{"formula": "ordered Zr0.75Hf0.25O2", "sg": "Pmm2, No. 25", "case": "+1.5% [100]/[010] shear strain", "xc": "PBEsol", "strain energy [meV/atom]": 1.350, "τ [GPa]": 2.613}